Computed values

With LAK on r²SCAN geometries, we obtain for a Zn atom (bonded to 3 O and 1 H; to 4 O without the defect; 1.69 Å from the defect) at an O vacancy holding two H (charge +2; as one H on metal and a hydroxyl; the missing O was bonded to 4 Zn; nearest metals Zn at 1.8 Å, Zn at 1.9 Å, Zn at 2.1 Å, Zn at 2.4 Å and Zn at 3.4 Å) in amorphous Ga-Zn-O with Ga:Zn = 1:2 (remark: such values missed their lab check; a learned potential made the glass) an electric quadrupole interaction constant C_Q(⁶⁷Zn) of 16.9 MHz.
With r2SCAN, we obtain for a Zn atom (bonded to 3 O; to 4 O without the defect; 3.00 Å from the defect) at interstitial H (charge -1; as a hydroxyl; nearest metals Zn at 2.5 Å, Ga at 2.5 Å, Zn at 2.5 Å, Ga at 2.7 Å and Zn at 3.0 Å) in a-InGaZnO (In:Ga:Zn = 1:3:6) (remark: such values missed their lab check; a learned potential made the glass; metals trap two of the electrons, and in HSE06 such forms are almost never as stable as charge +1; includes a lasting rearrangement of the glass) an electric quadrupole interaction constant C_Q(⁶⁷Zn) of 29.7 MHz and a quadrupolar asymmetry parameter ηQ of 0.40.
With HSE06 on r²SCAN geometries, we obtain for a Zn atom (bonded to 4 O; 2.69 Å from the defect) at interstitial H (charge +1; as a hydroxyl; nearest metals Zn at 2.3 Å, Zn at 2.4 Å, Zn at 2.5 Å, In at 2.6 Å and Zn at 2.7 Å) in amorphous In-Zn-O with In:Zn = 1:2 (remark: such values missed their lab check; a learned potential made the glass; includes a lasting rearrangement of the glass) an electric quadrupole interaction constant C_Q(⁶⁷Zn) of 9.7 MHz.
Calculations on a Zn atom (neighbours O at 1.97, 1.98 and 2.00 Å; H at 1.61 Å; nearest metal Zn at 2.82 Å; 1.61 Å from the defect) at an O vacancy holding one H (charge +1; as H on metal; the missing O was bonded to 1 In and 3 Zn; nearest metals Zn at 1.7 Å, Zn at 2.2 Å, In at 2.2 Å, Zn at 2.5 Å and Zn at 3.2 Å) in amorphous In-Zn-O with In:Zn = 1:3 with HSE06 on r²SCAN geometries (remark: such values missed their lab check; a learned potential made the glass) yield an electric quadrupole interaction constant C_Q(⁶⁷Zn) of 21.0 MHz and a quadrupolar asymmetry parameter ηQ of 0.55.
Calculations on a Zn atom (bonded to 4 O; 2.83 Å from the defect) at an O vacancy (charge 0; the missing O was bonded to 1 In and 2 Zn; nearest metals In at 1.3 Å, Zn at 1.7 Å, Zn at 2.7 Å, Zn at 2.8 Å and Zn at 3.2 Å) in a-InGaZnO (In:Ga:Zn = 5:1:6) with LAK on r²SCAN geometries (remark: such values missed their lab check; a learned potential made the glass; includes a lasting rearrangement of the glass) yield an electric quadrupole interaction constant C_Q(⁶⁷Zn) of 24.5 MHz.
Calculations on a Zn atom (with a share of the trapped electrons; neighbours O at 2.00, 2.01 and 2.08 Å; nearest metal Zn at 2.39 Å; 2.55 Å from the defect) at interstitial H (charge -1; as a hydroxyl; nearest metals Ga at 2.4 Å, Zn at 2.5 Å, Zn at 3.1 Å, Ga at 3.1 Å and Zn at 3.2 Å) in amorphous Ga-Zn oxide (Ga:Zn = 2:1) with LAK on r²SCAN geometries (remark: such values missed their lab check; a learned potential made the glass; it may ionize in a larger cell; metals trap two of the electrons) yield an electric quadrupole interaction constant C_Q(⁶⁷Zn) of -17.9 MHz and a quadrupolar asymmetry parameter ηQ of 0.55.
With r2SCAN, we obtain for a Zn atom (bonded to 5 O; 3.23 Å from the defect) at interstitial H (charge -1; as a hydroxyl; nearest metals Zn at 2.3 Å, Zn at 2.4 Å, Ga at 2.5 Å, Ga at 2.6 Å and Zn at 2.7 Å) in a-InGaZnO (In:Ga:Zn = 2:3:1) (remark: such values missed their lab check; a learned potential made the glass; metals trap two of the electrons, and in HSE06 such forms are almost never as stable as charge +1) an electric quadrupole interaction constant C_Q(⁶⁷Zn) of -19.9 MHz and a quadrupolar asymmetry parameter ηQ of 0.68.
With r2SCAN, we obtain for a Zn atom (bonded to 3 O at 1.88 to 1.93 Å) in amorphous Ga-Zn-O with Ga:Zn = 1:1 (quenched sample no. 3, free of defects) (remark: such values missed their lab check; a learned potential made the glass) an electric quadrupole interaction constant C_Q(⁶⁷Zn) of 53.0 MHz and a quadrupolar asymmetry parameter ηQ of 0.28.